DFT results

crystal, functional, remark, theoretical insulator bandgap Eg [eV]
amorphous Ti0.8Ga0.2O1.9 in contact with InGaAs2, dielectric-dependent PBE0, a learned potential made the glass; this method failed its lab check, 4.833
amorphous Al0.7Pr0.3O1.5 in contact with 4H-SiC, dielectric-dependent PBE0, a learned potential made the glass; 4f levels left out, 6.397
amorphous TaN0.24O2.14 in contact with 1L-WSe2, dielectric-dependent PBE0, a learned potential made the glass; this method failed its lab check, 4.783
amorphous GaNbO4 on 4H-SiC, dielectric-dependent PBE0, a learned potential made the glass, 5.632
amorphous Ta0.7Si0.3O2.35 in contact with 4H-SiC, dielectric-dependent PBE0, a learned potential made the glass, 6.187
amorphous Sc0.8Ba0.2O1.4 in contact with 4H-SiC, dielectric-dependent PBE0, a learned potential made the glass, 5.605
amorphous Si0.6Al0.4O1.8 on monolayer MoSe2, dielectric-dependent PBE0, a learned potential made the glass; this method failed its lab check, 8.708
amorphous Ta1O1.82N0.45 on monolayer WS2, dielectric-dependent PBE0, a learned potential made the glass; this method failed its lab check, 4.175